Computed values

Crystal; Symmetry; System; Functional; Remark; Result
TaRuCu2; I4/mmm; -; DFT (LDA); doubtful: it includes the strain energy of another functional's geometry; formation energy -0.09 eV/atom
Ca2BiO4; Fd-3m, #227; neutral vacancy on the O sublattice (VO), supercell of 56 atoms; PBEsol+D3(BJ); -; D(E) averaged from about 0.4 eV below to about 0.4 eV above EF 0.299 states/eV per atom
YCoGe2; Cmcm, #63; -; DFT (LDA); doubtful: it includes the strain energy of another functional's geometry; formation energy -0.73 eV/atom
Hf2TiInN; P4/mmm; Mo substituting for Ti, 1 in 6; DFT-r2SCAN; -; ΔE_sub 1.17 eV
(100) FeRh2Sn surface; I4/mmm, #139; 4.1 Å slab; DFT-r2SCAN; -; magnetic moment 1.16 μ_B/atom
(100) Sr2Cu2Zn surface; Immm, #71; 6.3 Å slab; PET-OMat-S (machine-learned potential); -; γ_surf 0.60 J m⁻²
ordered GaTe0.5Se0.125S0.375; Pm, #6; -; rVV10; -; "theoretical width of the largest electronic gap close to EF 0.215 eV; theoretical gap between the highest occupied and lowest unoccupied levels 0.215 eV"
(110) InAsO4 surface; I41/amd, #141; 9.7 Å slab; r2SCAN+rVV10; -; E_vac − E_VBM 8.24 eV